Simulation summary

Mo4P3 [Pnma] by RPBE//rev-vdW-DF2 (remark: not checked against measurements) → formation free energy at 200 °C with harmonic phonons, referenced to solid Mo and black phosphorus -0.542 eV/atom, formation free energy at 300 °C with harmonic phonons, referenced to solid Mo and black phosphorus -0.539 eV/atom, formation free energy at 400 °C with harmonic phonons, referenced to solid Mo and black phosphorus -0.537 eV/atom